Calculated properties

Calculations on diffusion of Sn along the coincidence interface between Cu(111) and Ti-terminated TiN(111) (matched at 4:3 surface cells, rotated by 30°, TiN strained by -2.4% and -2.4%) with GGA-PBEsol (remark: the same calculation in r2SCAN missed its lab check; an idealized interface) yield a migration barrier of the pair of substitutional Sn and a vacancy on Cu sites (along [-101]) of 1.10 eV and a migration barrier of the pair of substitutional Sn and a vacancy on Cu sites (along [1-21]) of 1.10 eV.